detailed balance with unit sticking on RPBE//rev-vdW-DF2 run on CH3CH(CH3)NCHCH3 adsorbed on the Al-terminated θ-CuAl2(001) surface (remark: the same calculation in rev-vdW-DF2 missed its lab check on binding energies) finished: log10 of the desorption rate constant in s⁻¹ (200 °C) = 10.4, log10 of the desorption rate constant in s⁻¹ (300 °C) = 11.9, log10 of the desorption rate constant in s⁻¹ (400 °C) = 12.9
detailed balance with unit sticking on rev-vdW-DF2 run on AlBrI2(ads) on Al3Ta(110) with Al termination (remark: this method missed its lab check on binding energies) finished: log10 of the desorption rate constant in s⁻¹ (200 °C) = -9.4, log10 of the desorption rate constant in s⁻¹ (300 °C) = -4.7, log10 of the desorption rate constant in s⁻¹ (400 °C) = -1.5
detailed balance with unit sticking on r2SCAN+rVV10//rev-vdW-DF2 run on SiO adsorbed on the Al/Ni-terminated NiAl(110) surface (remark: the same calculation in rev-vdW-DF2 missed its lab check on binding energies) finished: log10 of the desorption rate constant in s⁻¹ (200 °C) = -11.0, log10 of the desorption rate constant in s⁻¹ (300 °C) = -6.3, log10 of the desorption rate constant in s⁻¹ (400 °C) = -3.0
detailed balance with unit sticking on RPBE//rev-vdW-DF2 run on C2H2(ads) on Si-terminated TiSi2(111), C54 phase (remark: the same calculation in rev-vdW-DF2 missed its lab check on binding energies) finished: log10 of the desorption rate constant in s⁻¹ (200 °C) = -1.8, log10 of the desorption rate constant in s⁻¹ (300 °C) = 1.5, log10 of the desorption rate constant in s⁻¹ (400 °C) = 3.8
detailed balance with unit sticking on rev-vdW-DF2 run on HN(CH3)2 adsorbed on the Al/Rh-terminated RhAl(110) surface (remark: this method missed its lab check on binding energies) finished: log10 of the desorption rate constant in s⁻¹ (200 °C) = 5.9, log10 of the desorption rate constant in s⁻¹ (300 °C) = 7.8, log10 of the desorption rate constant in s⁻¹ (400 °C) = 9.1
detailed balance with unit sticking on RPBE//rev-vdW-DF2 run on MoO2 on Mo(111) (remark: the same calculation in rev-vdW-DF2 missed its lab check on binding energies) finished: log10 of the desorption rate constant in s⁻¹ (200 °C) = -43.8, log10 of the desorption rate constant in s⁻¹ (300 °C) = -32.9, log10 of the desorption rate constant in s⁻¹ (400 °C) = -25.3
detailed balance with unit sticking on RPBE//rev-vdW-DF2 run on SiH2I2 adsorbate on Ru/Si-terminated RuSi(110) in the CsCl structure (remark: the same calculation in rev-vdW-DF2 missed its lab check on binding energies) finished: log10 of the desorption rate constant in s⁻¹ (200 °C) = 8.8, log10 of the desorption rate constant in s⁻¹ (300 °C) = 10.2, log10 of the desorption rate constant in s⁻¹ (400 °C) = 11.2
detailed balance with unit sticking on RPBE//rev-vdW-DF2 run on RhF3* on the Si-terminated RhSi(011) surface (MnP structure type, axes b < a < c) (remark: the same calculation in rev-vdW-DF2 missed its lab check on binding energies) finished: log10 of the desorption rate constant in s⁻¹ (200 °C) = -26.6, log10 of the desorption rate constant in s⁻¹ (300 °C) = -18.9, log10 of the desorption rate constant in s⁻¹ (400 °C) = -13.5
detailed balance with unit sticking on rev-vdW-DF2 run on Zn(Me-amd)(C2H5) adsorbed on Ni(111), Me-amd: N,N'-dimethylacetamidinate (remark: this method missed its lab check on binding energies; some starts fell apart, so it may be short-lived) finished: log10 of the desorption rate constant in s⁻¹ (200 °C) = -5.7, log10 of the desorption rate constant in s⁻¹ (300 °C) = -1.1, log10 of the desorption rate constant in s⁻¹ (400 °C) = 2.1
detailed balance with unit sticking on r2SCAN+rVV10//rev-vdW-DF2 run on MoCl4* on the Mo/N-terminated β-Mo2N(001) surface (remark: the same calculation in rev-vdW-DF2 missed its lab check on binding energies; may include the slab's own magnetism) finished: log10 of the desorption rate constant in s⁻¹ (200 °C) = -49.1, log10 of the desorption rate constant in s⁻¹ (300 °C) = -37.3, log10 of the desorption rate constant in s⁻¹ (400 °C) = -29.0
detailed balance with unit sticking on r2SCAN+rVV10//rev-vdW-DF2 run on cyclo[CH2CH2CH2CHCH](ads) on IrAl(110), Al/Ir-terminated (remark: the same calculation in rev-vdW-DF2 missed its lab check on binding energies) finished: log10 of the desorption rate constant in s⁻¹ (200 °C) = 0.9, log10 of the desorption rate constant in s⁻¹ (300 °C) = 3.9, log10 of the desorption rate constant in s⁻¹ (400 °C) = 5.9
detailed balance with unit sticking on RPBE//rev-vdW-DF2 run on cyclo[C(CH2)CHCHCHCH] adsorbed on Pt(111) (remark: the same calculation in rev-vdW-DF2 missed its lab check on binding energies) finished: log10 of the desorption rate constant in s⁻¹ (200 °C) = 3.1, log10 of the desorption rate constant in s⁻¹ (300 °C) = 5.8, log10 of the desorption rate constant in s⁻¹ (400 °C) = 7.7
detailed balance with unit sticking on optB88-vdW//rev-vdW-DF2 run on SiCl2I2 adsorbed on Si-terminated TaSi2(10-12) (remark: the same calculation in rev-vdW-DF2 missed its lab check on binding energies) finished: log10 of the desorption rate constant in s⁻¹ (200 °C) = 10.8, log10 of the desorption rate constant in s⁻¹ (300 °C) = 11.8, log10 of the desorption rate constant in s⁻¹ (400 °C) = 12.5
detailed balance with unit sticking on rev-vdW-DF2 run on CH3CH2OH on Rh(111) (remark: this method missed its lab check on binding energies) finished: log10 of the desorption rate constant in s⁻¹ (200 °C) = 8.9, log10 of the desorption rate constant in s⁻¹ (300 °C) = 10.1, log10 of the desorption rate constant in s⁻¹ (400 °C) = 11.0
detailed balance with unit sticking on rev-vdW-DF2 run on Ni(iPr-dad)2 adsorbed on Ni/Si-terminated NiSi(111), iPr-dad: 1,4-diisopropyl-1,4-diazabutadiene (remark: this method missed its lab check on binding energies) finished: log10 of the desorption rate constant in s⁻¹ (200 °C) = 1.4, log10 of the desorption rate constant in s⁻¹ (300 °C) = 4.7, log10 of the desorption rate constant in s⁻¹ (400 °C) = 7.0
detailed balance with unit sticking on optB88-vdW//rev-vdW-DF2 run on Ru(chd)(CO)3 adsorbed on Ru(0001), chd: 1,3-cyclohexadiene (remark: the same calculation in rev-vdW-DF2 missed its lab check on binding energies) finished: log10 of the desorption rate constant in s⁻¹ (200 °C) = -16.0, log10 of the desorption rate constant in s⁻¹ (300 °C) = -9.6, log10 of the desorption rate constant in s⁻¹ (400 °C) = -5.2